Computed values

formula & space group & system & method & remark & E$_{vac}$ − E$_{VBM}$ [eV] \\
\hline
2H-WTe$_{2}$ & P6$_{3}$/mmc, #194 & 2D slab, 4 layers & rSCAN & - & 4.78 \\
InAuSe$_{2}$ & - & 2D slab & PBE & doubtful & 4.64 \\